First-principles data

At the r²SCAN+rVV10 level, orthorhombic Rb$_2$NiAs$_2$ (No. 63) shows a C$_{11}$ of 41.6 GPa, a C$_{12}$ of 15.4 GPa, a C$_{13}$ of 9.7 GPa, a C$_{22}$ of 31.8 GPa, a C$_{23}$ of 25.2 GPa and a C$_{33}$ of 52.7 GPa.

According to r²SCAN, triclinic Cu$_6$OF$_{11}$ (No. 1) has a C$_{11}$ of 123 GPa, a C$_{12}$ of 90.5 GPa, a C$_{13}$ of 78.5 GPa, a C$_{22}$ of 126 GPa, a C$_{23}$ of 75.9 GPa and a C$_{33}$ of 135 GPa.

At the r²SCAN level, tetragonal CaRh$_2$Ge$_2$ (No. 139) shows a C$_{11}$ of 206 GPa, a C$_{12}$ of 88.2 GPa, a C$_{13}$ of 68.3 GPa, a C$_{33}$ of 164 GPa, a C$_{44}$ of 56.7 GPa and a C$_{66}$ of 91.9 GPa.

According to r²SCAN+rVV10, triclinic C$_4$H$_5$ON$_2$I (No. 2) has a C$_{11}$ of 23.6 GPa, a C$_{12}$ of 10.3 GPa, a C$_{13}$ of 11.4 GPa, a C$_{22}$ of 30.2 GPa, a C$_{23}$ of 4.4 GPa and a C$_{33}$ of 16.0 GPa.

At the r²SCAN level, hexagonal Na$_6$MnS$_4$ (No. 186) shows a C$_{11}$ of 55.6 GPa, a C$_{12}$ of 29.6 GPa, a C$_{13}$ of 19.4 GPa, a C$_{33}$ of 52.1 GPa and a C$_{44}$ of 14.6 GPa.

At the r²SCAN level, monoclinic Ag$_5$Ga (No. 12) shows a C$_{46}$ of -15.0 GPa.

According to r²SCAN, BaSr4U3O14 (Cmce) has a C$_{11}$ of 153 GPa, a C$_{12}$ of 75.4 GPa, a C$_{13}$ of 71.3 GPa, a C$_{22}$ of 173 GPa, a C$_{23}$ of 79.1 GPa and a C$_{33}$ of 140 GPa.

According to r²SCAN, orthorhombic RhSbSe$_3$ (No. 62) has a C$_{44}$ of 21.7 GPa, a C$_{55}$ of 27.3 GPa and a C$_{66}$ of 43.0 GPa.

At the r²SCAN level, monoclinic Ca$_2$Fe$_2$CP$_2$ (No. 12) shows a C$_{44}$ of 52.8 GPa, a C$_{55}$ of 49.4 GPa, a C$_{66}$ of 50.0 GPa, a C$_{15}$ of -4.9 GPa, a C$_{25}$ of 16.4 GPa and a C$_{35}$ of -20.4 GPa.

According to r²SCAN, Ba2Sr(BO3)2 (R-3m) has a C$_{11}$ of 167 GPa, a C$_{12}$ of 88.4 GPa, a C$_{13}$ of 52.5 GPa, a C$_{33}$ of 84.5 GPa, a C$_{44}$ of 24.7 GPa and a C$_{14}$ of 1.0 GPa.

According to r²SCAN, hexagonal Zr$_5$AlSn$_3$ (No. 193) has a C$_{11}$ of 219 GPa, a C$_{12}$ of 72.5 GPa, a C$_{13}$ of 54.3 GPa, a C$_{33}$ of 215 GPa and a C$_{44}$ of 68.4 GPa.

At the r²SCAN level, La2AgIn2 (C2/m) shows a C$_{46}$ of 1.6 GPa.